DFT results

YWC2 (space group Pnma), B substituting for C (next to 2 W), 1 in 16 by DFT-HSE06 → density of states within about 0.4 eV of the Fermi level 0.243 states/eV per atom
Bi$_{2}$Mg$_{10}$NiRh$_{7}$ (space group I4/mmm), near configuration by DFT-PBEsol → density of states within about 0.4 eV of the Fermi level 0.524 states/eV per atom, interaction energy of the pair (negative for attraction) 0.039 eV
B$_{2}$Ta$_{3}$ (space group P4/mbm), Au$_{\mathrm{Ta}}$ center (12-fold site), 1 of 18 replaced by AM05 → density of states within about 0.4 eV of the Fermi level 0.299 states/eV per atom
Si$_{2}$TiZr$_{2}$ (space group P4/mbm) by vdW-DF-cx → density of states within about 0.4 eV of the Fermi level 0.860 states/eV per atom
AlCo$_{2}$Si$_{2}$ (space group P$\bar{3}$m1), Sc$_{\mathrm{Al}}$ center, 1 of 9 replaced by DFT (LDA) → density of states within about 0.4 eV of the Fermi level 0.355 states/eV per atom
NiRu$_{3}$Si$_{3}$Zr$_{2}$ (space group Amm2) by LAK → density of states within about 0.4 eV of the Fermi level 0.556 states/eV per atom
Ca2RuNiGe2 (space group P-4m2) by r2SCAN+rVV10 → density of states within about 0.4 eV of the Fermi level 0.586 states/eV per atom
AuCo$_{2}$Sc$_{5}$ (space group Fmmm), neutral Co$_{\mathrm{Au}}$ center, 32-atom host supercell by HISS → density of states within about 0.4 eV of the Fermi level 0.573 states/eV per atom
Ag$_{2}$SbSnTe$_{4}$ (space group P2/m), neutral Va$_{\mathrm{Ag}}$ center (site 1 of 2), 32-atom host supercell by DFT-PBEsol → density of states within about 0.4 eV of the Fermi level 0.365 states/eV per atom
Bi2Te3-type In$_{2}$Te$_{3}$, I$_{\mathrm{Te}}$ center (6-fold site), 1 of 21 replaced by rVV10 → density of states within about 0.4 eV of the Fermi level 0.354 states/eV per atom
modified-fluorite O$_{2}$Ru, As$_{\mathrm{O}}$ center, 1 of 16 replaced by DFT-PBEsol → density of states within about 0.4 eV of the Fermi level 0.591 states/eV per atom
CrFe$_{3}$Nb$_{2}$ (space group R$\bar{3}$m), neutral Va$_{\mathrm{Cr}}$ center, 24-atom host supercell by DFT-r2SCAN (remark: doubtful) → density of states within about 0.4 eV of the Fermi level 1.041 states/eV per atom, spin polarisation near the Fermi level 5.95 %, largest spin moment on one atom 2.256 μB